Calculated properties

| Formula | Space group | System | Functional | Remark | Result |
|---|---|---|---|---|---|
| non-crystalline SiO2 layer over a non-crystalline InGaZnO4 underlayer | - | O atom (bonded to 1 Ga at 1.89 Å, 2 Zn at 2.03 to 2.14 Å and 1 In at 2.10 Å; 2.7 Å into the amorphous InGaZnO4 from the interface) in a stack | HSE06 ΔSCF | atoms' shifts narrowly missed their lab check; one small model of the interface | core-level O 1s binding-energy shift (relative to the mean line inside the amorphous InGaZnO4) 0.95 eV |
| amorphous indium-gallium oxide (3:1 In:Ga) | - | O atom (bonded to 3 In at 2.03 to 2.07 Å), pristine, quenched model 3 | HSE06 on r²SCAN geometries | such values missed their lab check; a learned potential made the glass | quadrupole coupling C_Q of ¹⁷O 6.06 MHz |
| iridium (Ir) | Fm-3m | unsupported (111) film with a thickness of 3.11 nm, made, thickness: 14 atomic layers, top-side adsorbate: ordered O at 7.8 atoms/nm², temperature: 300 K, transport direction: [10-1] | r2SCAN meta-GGA | not checked against measurements | ballistic conductance per width 57.1 G₀/nm; ballistic conductance per cross-sectional area 1.42 ×10¹⁵ S/m²; ratio to the bulk's ballistic conductance per area 0.708; ratio to the bulk's conductivity (at the same constant relaxation time) 0.521; ratio to the clean film's ballistic conductance (along the same crystal direction) 0.809 |
| amorphous Ga-Zn oxide (Ga:Zn = 1:1) | - | Ga atom (neighbours O at 1.82, 1.92 and 1.92 Å; nearest metal Zn at 3.06 Å; 1.77 Å from the defect) with the most spin in its sphere at an O vacancy (charge +1; the missing O was bonded to 2 Ga and 1 Zn; nearest metals Ga at 1.8 Å, Zn at 2.2 Å, Ga at 2.9 Å, Zn at 2.9 Å and Ga at 3.2 Å) | r2SCAN meta-GGA | a learned potential made the glass; this form is never the stable one in HSE06 | net s spin on the atom (in its PAW sphere) 0.139 electrons; net p spin on the atom (in its PAW sphere) 0.125 electrons; net d spin on the atom (in its PAW sphere) 0.001 electrons |
| MoSi2 | I4/mmm | interstitial S | PBEsol + defect scattering theory | not checked against measurements; only the initial slope, as a whole at.% may add far less; may not be converged with the cell's size; a host atom left its site as it relaxed | residual resistivity in the dilute limit (averaged over directions) 178 μΩ cm per at.% |
| amorphous InGaZnO4 (cooled at 3 K/ps) | - | O atom (bonded to 2 In, 1 Ga and 1 Zn; 3.86 Å from the defect) at an O vacancy (charge 0; the missing O was bonded to 3 In and 1 Zn; nearest metals Zn at 1.7 Å, In at 1.8 Å, In at 2.6 Å, In at 3.1 Å and In at 3.3 Å) | r2SCAN meta-GGA | such values missed their lab check; a learned potential made the glass | quadrupole coupling C_Q of ¹⁷O 4.35 MHz; field-gradient asymmetry η 0.69 |
| h-boron nitride | - | Cl in an interstitial position | DD-RSH-CAM | a lower state may be missing; this method missed its lab check on levels | emission width at 300 K (electron capture at charge 0) 0.82 eV |
| missing O atom with H added, near the boundary of amorphous HfO2 on amorphous InGaZnO4 | - | depth in a-HfO2 = 1.9 Å, relative to interface 1 | r2SCAN meta-GGA | one site in one model; includes a wider rearrangement of the stack; a lower structure may be missing; the passivant doesn't stay bonded at the defect; not checked against measurements | binding energy (positive if bound) relative to interstitial H 5.6 Å into the amorphous HfO2 (Fermi level at the VBM of amorphous InGaZnO4) 0.86 eV; binding energy (positive if bound) relative to interstitial H 5.6 Å into the amorphous HfO2 (Fermi level at the CBM of amorphous InGaZnO4) 0.86 eV |
| amorphous phase of In-Ga-Zn-O with 1:1:4 cation stoichiometry | - | Ga atom (bonded to 5 O at 1.87 to 2.04 Å), pristine, quenched model 3 | HSE06 on r²SCAN geometries | such values missed their lab check; a learned potential made the glass | quadrupole coupling C_Q of ⁷¹Ga -13.4 MHz |
| anatase TiO2 with 4 In for Ti and 4 Sb for Ti in 8 formula units | - | lowest arrangement found, stress-free, space group I-4m2 | r²SCAN+rVV10 | not checked against measurements | mean bond length of Sb 1.987 Å; shortest bond of Sb 1.958 Å; effective coordination number of Sb 6; largest displacement of Sb from its ideal site 0.00 Å; mean bond length of In 2.131 Å; shortest bond of In 2.089 Å |
| amorphous WO3 with 4.1 OH per nm² (a model of tungsten's native oxide) | - | reaction [C4H9S]* + MoCl5 → Cl* + [C4H9S]MoCl4 at a full inhibitor layer of butanethiol (bound by BuSH + OH* → C4H9S* + H2O; 4.1 per nm²), 1.46 nm² cell, gas at 10 Pa | transition-state theory on optB88-vdW//r²SCAN+rVV10 | not checked against measurements; a lower path may exist; a structure isn't fully relaxed; an unconfirmed saddle; one patch of a glass that a learned potential made; other bonds change too; with estimated vibrations | log10 of the net rate per site in s⁻¹, ignoring competing reactions (250 °C) -3.0; log10 of the net rate per site in s⁻¹, ignoring competing reactions (400 °C) -2.3; log10 of the net rate per site in s⁻¹, ignoring competing reactions (550 °C) -1.9 |
| Si-terminated ZrSi2(021) slab with C substituted at one Si site 5.6 Å below the surface | - | axes c < a < b | r²SCAN+rVV10 on rescaled rev-vdW-DF2 geometries | the same calculation in rev-vdW-DF2 missed its lab check on pure metals | substitution energy (C taken from gaseous CH4 minus 2 H2, Si returned to solid Si) 3.08 eV |
| a-TiO2 (4.1 OH/nm²) | - | tricarbonyl(trimethylenemethane)ruthenium adsorbed on a full inhibitor layer of aniline (bound by aniline + OH* → C6H6N* + H2O; 2.7 per nm²), less one molecule per cell,, lateral cell area 1.46 nm², under 10 Pa of gas | transition-state theory on r²SCAN+rVV10 | not checked against measurements; one patch of a glass that a learned potential made; with estimated vibrations | log10 of the equilibrium fractional coverage by the intact molecule, ignoring reactions (250 °C) -7.0 |
| gas-phase dissociation ZrCpBr⁻ → ZrBr⁻ + Cp | - | - | ωB97M-V//ωB97X-D3(BJ) | not checked against measurements; a ground state's spin is unsure | dissociation energy at 0 K 4.57 eV |
| amorphous In-Zn oxide (In:Zn = 1:3) | - | Zn atom (bonded to 4 O at 1.94 to 2.02 Å) (the highest in coupling of 3 such), defect-free, quenched sample 4 | LAK on r²SCAN geometries | such values missed their lab check; a learned potential made the glass | quadrupole coupling C_Q of ⁶⁷Zn 22.5 MHz |
| reaction Me-amd* + HI* → HMe-amd* + I* on Cu(111) | - | HMe-amd: N,N'-dimethylacetamidine, Me-amd: N,N'-dimethylacetamidinate | harmonic transition-state theory on optB88-vdW//rev-vdW-DF2 | the same calculation in rev-vdW-DF2 missed its lab check on barriers; probably too high; no saddle, as the path falls straight to the products | log10 of the forward rate constant in s⁻¹ (200 °C, per site at unit coverages) 13.0; log10 of the forward rate constant in s⁻¹ (300 °C, per site at unit coverages) 13.1; log10 of the forward rate constant in s⁻¹ (400 °C, per site at unit coverages) 13.1; log10 of the backward rate constant in s⁻¹ (300 °C, per site at unit coverages) 1.3 |
| glassy Ga2O3 | - | O atom (bonded to 3 Ga; 2.98 Å from the defect) at an O vacancy (charge +2; the missing O was bonded to 2 Ga; nearest metals Ga at 2.4 Å, Ga at 2.7 Å, Ga at 3.0 Å, Ga at 3.3 Å and Ga at 3.5 Å) | r2SCAN meta-GGA | such values missed their lab check; a learned potential made the glass | quadrupole coupling C_Q of ¹⁷O 6.13 MHz; field-gradient asymmetry η 0.42 |
| bare Co(0001) substrate | - | ordered monolayer of the carboxylic acid C12H24O2 (R-COOH → RCOO* + ½ H2, R = undecyl), 1-molecule cell, 4.76 molecules/nm² | optB88-vdW on rev-vdW-DF2 geometries | this kind of calculation missed its lab check; such changes were mostly too negative; noisy by about 0.05 eV | change in work function on coating -1.46 eV |
| the reaction Co(Me-amd)* → Co(CH3NC(CH2)NCH3)* + H* on Si-terminated CoSi2(111) | - | Me-amd: N,N'-dimethylacetamidinate | rev-vdW-DF2 | this method missed its lab check | activation barrier from the adsorbed reactant 1.57 eV |
| an isolated pair of neutral F and Sc atoms | - | lowest electronic state found, head-on collision, by centre-of-mass energy | scalar-relativistic LDA | not checked against measurements | distance of closest approach (at 1 eV) 1.267 Å; distance of closest approach (at 3 eV) 1.231 Å; distance of closest approach (at 10 eV) 1.135 Å; distance of closest approach (at 30 eV) 0.974 Å; distance of closest approach (at 100 eV) 0.754 Å; distance of closest approach (at 300 eV) 0.570 Å |
| gas-phase dissociative ionization e⁻ + RhCp(NCMe) → Rh(NCMe)⁺ (rearranged) + Cp + 2 e⁻ | - | NCMe: acetonitrile | PBE0-D3(BJ)//ωB97X-D3(BJ) | not checked against measurements | thermochemical threshold energy at 0 K 9.25 eV |
| the reaction HCHO* → CH2* + O* on Al-terminated Al3Ti(110) | - | - | harmonic transition-state theory on rev-vdW-DF2 | this method missed its lab check on barriers | log10 of the forward rate constant in s⁻¹ (200 °C) 9.6; log10 of the forward rate constant in s⁻¹ (300 °C) 10.3; log10 of the forward rate constant in s⁻¹ (400 °C) 10.7; log10 of the backward rate constant in s⁻¹ (300 °C, per site at unit coverages) -6.2; log10 of the reaction probability per collision from the gas (300 °C) 0.0 |
| stepped 4H-SiC(000-1) surface with bilayer steps, H-terminated except at the reaction site | - | reaction PH3(g) → PH2* + H* (dissociative adsorption; PH2 goes to the Si atom and H to the C atom) at an atom of a step's edge and a top atom bonded to it (bare Si and bare C), lateral cell area of 2.62 nm² | r²SCAN+rVV10 | - | length of the new P-Si bond in the product 2.30 Å; length of the new H-C bond in the product 1.10 Å |
| gaseous GaMe(PH3)⁺ | - | doublet, cation of: methyl(phosphine)gallium | ωB97X-D3(BJ) | - | zero-point energy 1.700 eV |